NbW2B4 (Immm, No. 71) by Ziman's formula (on r²SCAN's electron-phonon coupling, with PBEsol's spin-orbit correction) -> (1/ρ)(dρ/dT) of the phonon-limited resistivity at 300 K in r2SCAN with any SOC correction 0.413 % per K